DFT results

diamond-cubic Ge (#227), P-Ga pair (P_Ge–Ga_Ge), C3v-symmetric defect of charge 0, computed at the measured unit-cell dimensions by r²SCAN -> average P–Ge bond length (3 bonds of the defect P, 64-site supercell, single k-point) 2.407 Å, total spin moment m_spin 0 μ_B
bare (100) face of MgO, surface Mg atom (bonded to 5 O, and to Cl of the adsorbate; 0.1 Å above the adsorbate-free surface's top heavy atom; one of 4 alike) beside intact adsorbed ZrCl4, adsorbate coverage of 0.71 per nm² by r2SCAN ΔSCF on r2SCAN+rVV10 geometries (remark: its lab check passed, but had no case like this; a bond of the surface opens) -> Mg 2p3/2 chemical shift referenced to the substrate's own Mg 2p3/2 line 0.91 eV, ΔBE_initial(Mg 2p3/2) vs. substrate peak 0.77 eV, screening component of the substrate-referenced magnesium 2p3/2 binding-energy shift 0.14 eV
ZnInGaO4 (zinc indium gallium oxide) (#160), K dopant on a Ga site by HSE06 (remark: may be too deep; the host's gap may be too narrow) -> transition level ε(0/-) measured from the VBM 0.29 eV, transition level ε(0/-) measured down from the CBM 2.75 eV, transition level ε(-/2-) measured from the VBM 1.51 eV, transition level ε(-/2-) measured down from the CBM 1.53 eV
amorphous In-Ga-Zn oxide (In:Ga:Zn = 4:2:3), O atom (neighbours Zn at 1.89 Å (which has 4 O), Zn at 2.02 Å (4 O), In at 2.04 Å (5 O), Zn at 2.14 Å (4 O)), defect-free, quenched sample 4, 1 eV broadening, energy scale calibrated to ZnO's measured peak by r2SCAN with half a core hole (remark: not checked against measurements; a learned potential made the glass) -> O K-edge absorption cross section at the 1st of 3 peaks 0.96 Mb, O K-edge XANES peak height (absolute cross section, 2nd of 3 peaks) 0.81 Mb, oxygen K-edge X-ray absorption cross section at peak 3 of 3 0.71 Mb
NH3 adsorbed on an amorphous Al2O3 surface carrying 7.2 F per nm², intact molecule, surface coverage 0.90 nm^-2 by HSE06-D3//r2SCAN+rVV10 (remark: not checked against measurements; one small patch, and a learned potential made the glass; the surface is metastable, as it has a lower form; a bond of the surface opens) -> adsorption energy (negative if bound) -1.72 eV
a-Si2N2O with mixed termination (1.7 NH2 + 3.4 OH + 3.4 NH per nm²), Si2H6 adsorbed, 1.18 nm² surface unit cell, gas-phase pressure of 10 Pa by transition-state theory on rev-vdW-DF2//r2SCAN+rVV10 (remark: not checked against measurements; one patch of a glass that a learned potential made; the slab has a lower form) -> log10 of the equilibrium fractional coverage of the molecular (non-dissociated) precursor state at 250 °C, ignoring its reactions -8.3
reaction [In(H2O)6]³⁺ + C4H5NO4²⁻ ⇌ [In(C4H5NO4)(H2O)3]⁺ + 3 H2O in aqueous solution, ligand, in any protonation state: L-aspartate by DLPNO-CCSD(T)/CBS//B3LYP-D4 plus ωB97M-V/SMD solvation with no outer waters (remark: the same calculation in ωB97M-V/SMD missed its lab check; the method's mean absolute error on like measurements is 9.5 log units) -> log₁₀ K_bind (25 °C) 31.2
TiN(111), with a full layer of O in the places of the next N, and H on one O in three, C atom (in C2H7N, which has no bond to the surface; bonded to 3 H and N; one of 2 alike) of reacted Sn(NMe2)4 (split into C6H20N3Sn (with H2 from the slab, with no bond to the surface) and C2H7N (with H from the slab, with no bond to the surface)), coverage 1.08 per nm² by r2SCAN+rVV10 (remark: an idealized termination; other products may be lower) -> shortest C-H bond distance 1.09 Å, max. C-H bond distance 1.10 Å, bonded C–N distance 1.46 Å, vertical distance above the highest heavy atom of the adsorbate-free surface 2.8 Å
baddeleyite-type HfO2, Ag dopant on a Hf site, net spin moment: 1 μB for charge +2, 0 μB for charge +1, metastable defect configuration for charge +1 by HISS (remark: the host itself traps this carrier about as well; this method missed its lab check) -> transition level ε(2+/+) measured from the VBM 0.73 eV, transition level ε(2+/+) measured down from the CBM 5.85 eV
L10 TiGa (P4/mmm), r2SCAN structure by HSE06 -> vF (Fermi-surface average) 6.41 ×10⁵ m/s
F-terminated Si(100)-(2×1), one F per dimer atom, etch step (*Ge)SiF3 → *GeF + SiF2(g) (SiF2 leaving; once the site has reacted with 2 F2; Ge in place of three of the site's Si neighbours), surface area of 1.18 nm² per cell by RPBE//r2SCAN+rVV10 (remark: not checked against measurements) -> ΔE_rxn before desorption of the products 2.15 eV
reaction of HCl with Ge(OH)3(NHGeH3) in water to give GeH3(NH2) and GeCl(OH)3, un-ionized molecules at 1 M in pure water, without explicit solvation by ωB97M-V/SMD//B3LYP-D4 (remark: checked against only a few measurements) -> Gibbs free energy of reaction at 25 °C -40.9 kJ/mol, electronic energy difference ΔEel (products minus reactants) -42.6 kJ/mol